DFT results

PBEsol on rescaled r2SCAN geometries predicts that phosphorus trapped by the aluminum vacancy in trinickel aluminide (Pm-3m, no. 221) (remark: not checked against measurements; run without spin, though r2SCAN would give the crystal moments) has a log10 of the vacancies per host atom needed to trap half of the P (100 °C) of -55.0, a log10 of the vacancies per host atom needed to trap half of the P (400 °C) of -31.4 and a log10 of the vacancies per host atom needed to trap half of the P (800 °C) of -20.5. r2SCAN+rVV10 on rescaled r2SCAN geometries predicts that phosphorus trapped by the nitrogen vacancy in ditantalum nitride (P-31m, no. 162) (lowest-energy N site) (remark: not checked against measurements; the lowest interstitial has a host atom off its site, which may take a high barrier to reach; in the undisturbed crystal it would dissolve less, bind to vacancies more strongly and perhaps move faster) has a log10 of the vacancies per host atom needed to trap half of the P (100 °C) of -31.8, a log10 of the vacancies per host atom needed to trap half of the P (400 °C) of -17.6 and a log10 of the vacancies per host atom needed to trap half of the P (800 °C) of -11.0. RPBE on rescaled r2SCAN geometries gives phosphorus trapped by the nitrogen vacancy in tantalum nitride (P-6m2, no. 187) (remark: not checked against measurements; the small cell strains the interstitial, raising its energy) a log10 of the vacancies per host atom needed to trap half of the P (100 °C) of -111.6, a log10 of the vacancies per host atom needed to trap half of the P (400 °C) of -61.6 and a log10 of the vacancies per host atom needed to trap half of the P (800 °C) of -38.5. r2SCAN+rVV10 on rescaled r2SCAN geometries predicts that phosphorus trapped by the ruthenium vacancy in ruthenium(IV) oxide (P42/mnm, no. 136) (remark: not checked against measurements; run without spin, though r2SCAN would give the crystal moments) has a log10 of the vacancies per host atom needed to trap half of the P (100 °C) of -79.8, a log10 of the vacancies per host atom needed to trap half of the P (400 °C) of -44.3 and a log10 of the vacancies per host atom needed to trap half of the P (800 °C) of -27.9.